Computed values

* sphalerite-type Zn0.67Mg0.33O with Se on 4.17% of the anion positions, fully relaxed, single Zn32Mg16O46Se2 SQS: r²SCAN+rVV10 effective coordination number of selenium 4.0, average first-shell bond length of Se 2.348 angstrom